Simulation summary

FrFe2Cl8 [C2/m] by r²SCAN+U+rVV10 => largest spin magnetic moment in an atom-centered sphere 3.80 Bohr magnetons
Ba3AgTa2O9 [C2/m] by r2SCAN => largest spin magnetic moment in an atom-centered sphere 0.48 Bohr magnetons
Rb2MnVS4 [Fddd] by r²SCAN+rVV10 => largest spin magnetic moment in an atom-centered sphere 3.79 Bohr magnetons
Ba2LaCu3O7 [Pmmm] by r2SCAN => largest spin magnetic moment in an atom-centered sphere 0.43 Bohr magnetons
Mn2Si2O7 [Cmcm] by r²SCAN+U => largest spin magnetic moment in an atom-centered sphere 3.34 Bohr magnetons, energy by which the best altermagnetic configuration is favored over the best non-altermagnetic one -11 meV per magnetic atom
orthorhombic VMn2NiP2 [Pmc2_1] by r2SCAN => largest spin magnetic moment in an atom-centered sphere 3.53 Bohr magnetons, energy by which the best altermagnetic configuration is favored over the best non-altermagnetic one -23 meV per magnetic atom
monoclinic Ca2TiTaO6 [P2_1/m] by r²SCAN+U => largest spin magnetic moment in an atom-centered sphere 0.66 Bohr magnetons, energy by which the best altermagnetic configuration is favored over the best non-altermagnetic one -7.4 meV per magnetic atom
tetragonal MgTi2MnIr2Al2 [P-4m2] by r2SCAN => largest spin magnetic moment in an atom-centered sphere 3.73 Bohr magnetons